Computed values

DFT (PBEsol) gives Al1 Sc1 Te2 in P-3m1, no. 164 (4/4 superlattice) a density of states within about 0.4 eV of the Fermi level of 0.505 states/eV per atom, a shear modulus (Hill average) of 32.53 GPa, a Young's modulus (Hill average) of 81.16 GPa, a Poisson's ratio (Hill average) of 0.247, a longitudinal speed of sound in a polycrystal of 4.199 km/s and a transverse speed of sound in a polycrystal of 2.432 km/s.
DFT (PBEsol) gives Ni1 Ru1 Si2 Sr1 in I-4m2, no. 119 a density of states within about 0.4 eV of the Fermi level of 0.446 states/eV per atom.
optPBE-vdW gives Cr2 Nb5 V5 in Pmma, no. 51 (2/2 superlattice) a density of states within about 0.4 eV of the Fermi level of 1.230 states/eV per atom.
BEEF-vdW predicts that Mn1 Rh2 Y2 in Immm, no. 71 has a density of states within about 0.4 eV of the Fermi level of 0.777 states/eV per atom, a spin polarisation near the Fermi level of -24.65 % and a largest spin moment on one atom of 3.708 μB.